DFT results

r²SCAN run on PtAl₂ [Fm3̄m], interstitial chlorine atom (Clᵢ), another low site, Cl next to 2 Al and 2 Pt, host Al displaced off the lattice sites, 1.57 Å from the nearest ideal Al site finished: Cl Bader charge = -0.85 e, volume of the Cl atom's Bader basin = 19.4 Å^3
r2SCAN on r2SCAN+rVV10 geometries run on bare AlN (101̄0) substrate, Cl atom (bonded to Al, and to Al of the surface; one of 2 alike) of intact adsorbed AlCl3, coverage 1.08 per nm² (remark: at best metastable, as a reacted form is lower) finished: Cl Bader charge (ground state) = -0.84 e, Bader charge on core-ionised Cl, counting the hole's positive charge = -0.06 e, adsorbate Bader electron gain in the core-hole state (overstates charge transfer) = 0.18
r2SCAN on r2SCAN+rVV10 geometries run on Ru(0001), with a quarter layer of O in hcp hollows (2×2), Cl atom (bonded to Ta, and to 2 Ru of the surface) of intact adsorbed TaCl5, coverage 0.99 per nm² finished: Cl Bader charge (ground state) = -0.48 e, Bader charge on core-ionised Cl, counting the hole's positive charge = -0.02 e, adsorbate Bader electron gain in the core-hole state (overstates charge transfer) = 0.66
r2SCAN on r2SCAN+rVV10 geometries run on clean anatase TiO₂(101), Cl atom (bonded to Ti of the surface) of the adsorbed product of the step HfCl4 → HfCl3* + Cl*, coverage 0.86 per nm² (remark: the product may have lower forms) finished: Cl Bader charge (ground state) = -0.51 e, Bader charge on core-ionised Cl, counting the hole's positive charge = 0.10 e, adsorbate Bader electron gain in the core-hole state (overstates charge transfer) = 0.33
r2SCAN on r2SCAN+rVV10 geometries run on pristine C54 TiSi₂(001), Cl atom (in Cl3Ti; bonded to Ti, and to Ti of the surface; one of 3 alike) of reacted TiCl4 (split into Cl3Ti (on Si and Ti) and Cl (on Ti)), coverage 0.64 per nm² (remark: the thin slab distorts; the surface is metastable, as it has a lower form; other products may be lower) finished: Cl Bader charge (ground state) = -0.69 e, Bader charge on core-ionised Cl, counting the hole's positive charge = -0.07 e, adsorbate Bader electron gain in the core-hole state (overstates charge transfer) = 0.60, difference between the highest and lowest initial-state Cl 2p3/2 shifts of like atoms = 0.35 eV
r2SCAN on r2SCAN+rVV10 geometries run on bare Ir(111) surface, Cl atom (in Cl2Si; bonded to Si, and to Ir of the surface) of reacted SiH2Cl2 (split into Cl2Si (on Ir) and 2 × H (on Ir)), coverage 0.98 per nm² (remark: other products may be lower) finished: Cl Bader charge (ground state) = -0.66 e, Bader charge on core-ionised Cl, counting the hole's positive charge = -0.07 e, adsorbate Bader electron gain in the core-hole state (overstates charge transfer) = 0.70
r2SCAN on r2SCAN+rVV10 geometries run on bare Co(0001) surface, Cl atom (in Cl2MoO; bonded to Mo) of the adsorbed product of the step MoO2Cl2 → MoOCl2* + O*, coverage 1.19 per nm² (remark: the product may have lower forms) finished: Cl Bader charge (ground state) = -0.51 e, Bader charge on core-ionised Cl, counting the hole's positive charge = 0.02 e, adsorbate Bader electron gain in the core-hole state (overstates charge transfer) = 0.81
r2SCAN on r2SCAN+rVV10 geometries run on α-cristobalite SiO2(101) with 4.9 single silanols per nm², Cl atom (bonded to Si; accepting an H bond from O; one of 2 alike) of intact adsorbed SiCl2, coverage 0.61 per nm² (remark: at best metastable, as a reacted form is lower) finished: Cl Bader charge (ground state) = -0.75 e, Bader charge on core-ionised Cl, counting the hole's positive charge = 0.01 e, adsorbate Bader electron gain in the core-hole state (overstates charge transfer) = 0.10
r2SCAN on r2SCAN+rVV10 geometries run on bare TiN(100), Cl atom (bonded to Ti of the surface) of reacted SiCl4 (split into Cl3Si (on Ti) and Cl (on Ti)), coverage 0.86 per nm² (remark: other products may be lower) finished: Cl Bader charge (ground state) = -0.67 e, Bader charge on core-ionised Cl, counting the hole's positive charge = -0.01 e, adsorbate Bader electron gain in the core-hole state (overstates charge transfer) = 0.43
r²SCAN run on added chlorine atom in amorphous WSi₂, in one cell, at the most stable site, with nearby atoms W 2.38, W 2.45, Si 2.92 Å away (remark: a most stable site has a host atom moved to another place, and a lower one may have been missed; a learned potential made the glass) finished: net Bader charge of the chlorine atom = -0.65 e, approximate partial atomic volume of chlorine = 14.4 Å^3, largest single-atom displacement in the host matrix (species: Si) = 2.97 Å
r2SCAN on r2SCAN+rVV10 geometries run on a-Al₂O₃ with F coverage of 7.2 nm⁻², Cl atom (bonded to Ti, and to Al of the surface; Cl-Ti 2.66 Å, Cl-surface Al 2.30 Å) of intact adsorbed TiCl4, coverage 0.90 per nm² (remark: one small patch, and a learned potential made the glass; the surface is metastable, as it has a lower form; partly dissociated, with a bond stretched by over 18%; a bond of the surface opens) finished: Cl Bader charge (ground state) = -0.79 e, Bader charge on core-ionised Cl, counting the hole's positive charge = -0.05 e, adsorbate Bader electron gain in the core-hole state (overstates charge transfer) = 0.19
r2SCAN on r2SCAN+rVV10 geometries run on F-terminated Si(100)-(2×1) (one F per dimer atom), Cl atom (in Cl3Hf; bonded to Hf; one of 3 alike) of reacted HfCl4 (split into Cl3FHf (with F from the slab, on F) and Cl (on Si)), coverage 0.85 per nm² (remark: other products may be lower) finished: Cl Bader charge (ground state) = -0.57 e, Bader charge on core-ionised Cl, counting the hole's positive charge = 0.13 e, adsorbate Bader electron gain in the core-hole state (overstates charge transfer) = 0.17, difference between the highest and lowest initial-state Cl 2p3/2 shifts of like atoms = 0.15 eV